Crystal  Space group  Theory  Remark  θD from the mean sound velocity [K]
In3P2As  Pmm2  PET-OMAD-S (machine-learned potential)  -  268.5
ordered Rb0.5K0.5CaAs  P4mm  DFT (PBEsol)  -  195.8
ordered Cd0.75Mg0.25S0.5Se0.5  R3m  DFT (PBEsol)  -  212.0
Au2RhRu  I-4m2  DFT (PBEsol)  -  280.8
InMgP  P3m1  DFT (PBEsol)  -  280.3
Nb2Ta  C2/m  DFT (PBEsol)  doubtful: it relaxed to a cell whose proportions differ from the given one's by over 8%  255.9
CaK2I4  C2/m  SevenNet-l3i5+D3(BJ) (machine-learned potential)  doubtful: it relaxed to a cell whose proportions differ from the given one's by over 8%  134.4
Y2AsTe  R-3m  DFT (PBEsol)  -  304.4
Sr4Sb2O  I4mm  DFT (PBEsol)  -  252.3
AuCa2Sr  P4mm  DFT (PBEsol)  -  179.9
Ga2SiO5  Pnnm  SevenNet-0 (machine-learned potential)  -  540.7
Zn2TaSb  I-4m2  DFT (PBEsol)  -  337.1
B3NP2  Imm2  PET-OMAD-S (machine-learned potential)  -  1125
MgCsAs  P4/nmm  DFT (PBEsol)  -  207.3
AlTiC2  P4/mmm  r2SCAN meta-GGA  -  819.0
PtMoHf2  P4/mmm  DFT (PBEsol)  -  277.6
Ag2GeCdCl6  R3  DFT (PBEsol)  -  171.5
FeNi2Te4  C2/m  DFT (PBEsol)  -  290.7
Au2Ti3Ta  Amm2  HSE06 hybrid DFT  -  265.8
Ca4Sr2TeS5  C2  PET-MAD-S 1.6 (machine-learned potential)  -  361.0
Ti3Ir2PdGaAl2  Amm2  DFT (PBEsol)  -  404.0
ordered In0.2Ga0.8P0.4As0.6  I-4m2  r2SCAN meta-GGA  -  355.9
MgCuAl  I4mm  DFT (PBEsol)  -  364.3
AlCuSc2  P4/mmm  DFT (PBEsol)  -  430.5